| Compound | System | Functional | Remark | Adsorption energy before reaction (negative if bound) [eV] |
|---|---|---|---|---|
| bare, siloxane-bridged (0001) surface of α-quartz SiO2 | reaction BCl3 → BCl2* + Cl* (dissociative adsorption), 1.44 nm² cell | RPBE//r2SCAN+rVV10 | not checked against measurements | 0.19 |